compound	space group	case	functional	remark	result
PbZn3Te4	No. 121	-	DFT (PBEsol)	-	average volume per atom 31.9 A^3/atom
HfFeZn4	No. 216	-	HISS	doubtful: the gap is so narrow that the bands may be crossed or inverted	calculated smallest direct gap 0.016 eV
Ge2SnSe2Te2	No. 12	using the Ge2PtSe2Te2 cell parameters	HSE06 hybrid DFT	-	calculated Eg 0.00 eV
AgPAsN	No. 5	C2 ordered phase, 50% dissimilar pairs	r2SCAN meta-GGA	-	average volume per atom 17.0 A^3/atom
CrInO4	No. 164	using the MoInO4 cell parameters	HSE06 hybrid DFT	-	electron effective mass 2.85 m_e
ZrTa3Si2	No. 42	-	MACE-MPA-0 (machine-learned potential)	-	lowest ω_opt(Γ) (< 0 if imaginary) 79.64 cm⁻¹
Bi2TeO6	No. 64	under 9 GPa	HSE06 hybrid DFT	-	strong-absorption onset (α = 10 μm⁻¹) 4.317 eV; optical reflectivity at a wavelength of 589 nm 15.28 %; refractive index n (λ = 589 nm) 2.284; k (589 nm) 0.000; refractive index n (λ = 193 nm) 3.157; k (193 nm) 0.893
Ta2NbC3	No. 63	-	r2SCAN meta-GGA	-	average volume per atom 11.2 A^3/atom
Co3Ni2	No. 123	-	MACE-MPA-0 (machine-learned potential)	-	average volume per atom 10.9 A^3/atom
ordered CuAl0.5Ga0.5Se2	No. 82	-	HLE17	-	strong-absorption onset (α = 10 μm⁻¹) 2.308 eV; optical reflectivity at a wavelength of 589 nm 25.16 %; refractive index n (λ = 589 nm) 2.995; k (589 nm) 0.215; refractive index n (λ = 193 nm) 2.596; k (193 nm) 1.433
ordered Mg0.25Zn0.75Se0.25Te0.75	No. 156	using the MgCd3SeTe3 cell parameters	PET-MAD-S 1.6 (machine-learned potential)	-	elastic stiffness constant C44 15.89 GPa; Poisson's ratio (Voigt–Reuss–Hill average) 0.195; polycrystalline longitudinal elastic wave velocity vl 3.210 km s⁻¹; transverse acoustic velocity vT in polycrystalline form 1.976 km s⁻¹; Debye temperature from elastic constants 201.8 K
Co2WSi3	P-4m2	-	PET-OMat-S (machine-learned potential)	-	average volume per atom 13.7 A^3/atom